Simulation summary

According to optB88-vdW//rev-vdW-DF2, TiCpN adsorbed on N/Ti-terminated TiN(100) (remark: the same calculation in rev-vdW-DF2 missed its lab check) has a formation energy (reference phases: Ti(s), CH4(g), NH3(g), H2(g)) of 4.06 eV.

According to HSE06 (relaxed in HSE06), interstitial molecular N2 in amorphous In-Ga-Zn-O with In:Ga:Zn of 4:1:1 (void-adjacent site where it sits as molecular N2 in charge state 0, neither N bonded to a metal, EF at the CBM, relative to N2 gas) (remark: a learned potential made the glass; not checked against measurements; without dispersion; one site in one model) has a defect formation energy, q = 0 of 0.82 eV.

According to optB88-vdW//rev-vdW-DF2, SiH2N(C(CH3)(NCH3))(CH3) adsorbed on Sc/Si-terminated ScSi(010) (axes c < a < b) (remark: the same calculation in rev-vdW-DF2 missed its lab check; the program warned about an electronic state) has a formation energy referenced to gas-phase CH4, NH3, SiH4 and H2 of 1.93 eV.

According to r2SCAN, interstitial F in loosely packed, low-density amorphous InGaZnO4 (4.75 g/cm³) (site of a twofold-coordinated fluoride anion at charge -1, F–In distances of 2.16 and 2.24 Å, Fermi energy at the conduction band edge, with respect to ½F2) (remark: a learned potential made the glass; not checked against measurements; one site in one model) has a defect formation energy, q = -1 of -3.31 eV.

According to RPBE//rev-vdW-DF2, Ir(cod)Cp adsorbed on Ir(111) (cod: 1,5-cyclooctadiene) (remark: the same calculation in rev-vdW-DF2 missed its lab check) has a formation energy (against Ir(cod)Cp(g)) of 0.50 eV and an E_f [reference phases: Ir(s), CH4(g), H2(g)] of 16.68 eV.

According to RPBE//rev-vdW-DF2, acac adsorbed on Al/Ni-terminated NiAl(110) (acac: acetylacetonate) (remark: the same calculation in rev-vdW-DF2 missed its lab check) has a formation energy referenced to gas-phase CH4, H2O and H2 of 5.82 eV.

At the rev-vdW-DF2 level, CCHC(O)CHCC(ads) on Mo(110) (remark: this method missed its lab check) shows a formation energy referenced to gas-phase CH4, H2O and H2 of 4.86 eV.

At the optB88-vdW//rev-vdW-DF2 level, atomic H adsorbed on Rh(111) precovered with 23.8 B per nm² (1.01 nm² cell) (remark: the same calculation in rev-vdW-DF2 missed its lab check on clean surfaces; the surface itself rearranges; the layer rearranges into a lower form than its reference; the layer has a lower arrangement that the search missed) shows a H2(g)-referenced formation energy of -0.73 eV and an adsorption energy penalty vs. the clean surface (positive = weaker binding) of -0.27 eV.

At the DD-PBE0 level, N on O's site in amorphous Ga-Zn oxide (Ga:Zn = 1:2) (at an O site originally bonded to Ga at 1.89 Å, Zn at 1.96 Å, Zn at 2.01 Å, Zn at 2.02 Å, Fermi level at the conduction band minimum, against ½N2 and ½O2) (remark: a learned potential made the glass; not checked against measurements, and a related check on crystals missed; a single hole may be bound too weakly; one site in one model) shows a defect formation energy, q = 0 of 4.76 eV.

According to HISS, fluorine substituting for oxygen in amorphous indium zinc oxide with In:Zn = 1:3 (fourfold oxygen site, bonds before substitution 1.95, 2.00 and 2.03 Å to Zn and 2.05 Å to In, εF at the CBM, ½F2 and ½O2 as references) (remark: a learned potential made the glass; not checked against measurements; one site in one model) has a defect formation energy, q = +1 of -0.38 eV.

According to rev-vdW-DF2, CH2NC adsorbed on (10-11)-oriented ε-TaN terminated by nitrogen atoms (remark: this method missed its lab check) has a formation energy referenced to gas-phase CH4, NH3 and H2 of 1.73 eV.

At the r2SCAN level, N on O's site in amorphous In-Zn oxide (In:Zn = 5:1) (at an O site originally bonded to In at 2.06 Å, In at 2.13 Å, In at 2.24 Å, Fermi level at the conduction band minimum, against ½N2 and ½O2) (remark: a learned potential made the glass; not checked against measurements, and a related check on crystals missed; one site in one model; in a larger cell the conduction band may take its electrons) shows a defect formation energy, q = -1 of 4.76 eV.

At the HSE06 level, O_i in a-Ga-Zn-O (Ga:Zn = 5:1) (site that forms a peroxide in charge state 0, with O–Ga bond lengths of 2.06 and 2.07 Å for one O and 1.93 and 2.06 Å for the other, EF at the CBM, referenced to ½O2) (remark: a learned potential made the glass; not checked against measurements, and a related check on crystals missed; a single hole may be bound too weakly; one site in one model) shows a defect formation energy, q = -1 of -0.32 eV.

At the HSE06 (relaxed in HSE06) level, N2 as a molecular interstitial in an amorphous oxide with cation composition In:Zn = 1:2 (void-adjacent site where it sits as molecular N2 in charge state 0, neither N bonded to a metal, EF at the CBM, relative to N2 gas) (remark: a learned potential made the glass; not checked against measurements; without dispersion; one site in one model) shows a defect formation energy, q = 0 of 1.12 eV.

At the optB88-vdW//rev-vdW-DF2 level, CH3CHCH adsorbed on Si-terminated C49-TiSi2(021) (axes a < c < b) (remark: the same calculation in rev-vdW-DF2 missed its lab check) shows a formation energy relative to CH4(g) and H2(g) of 1.90 eV.

At the r2SCAN level, hydrogen interstitial close to the amorphous Al2O3/amorphous In3GaZn2O8 interface (5.8 Å inside a-Al2O3 from interface 1, coordinated by 1 O (q = +1) or 2 Al (q = -1), EF = EV of a-In3GaZn2O8, H2 molecule reference) (remark: one site in one model; not checked against measurements) shows a formation energy (q = 0) of 2.45 eV.